Computed values

Ta(CH3)3Cl2 adsorbed on Si-terminated TaSi2(10-12) precovered with 17.7 Ta per nm², 1.53 nm² cell; rev-vdW-DF2 (remark: the surface itself rearranges; it may split as it lands; the layer has a lower arrangement that the search missed); maximum C–H bond distance in the adsorbate: 1.19 angstrom; maximum Ta–Cl bond distance in the adsorbate: 2.57 angstrom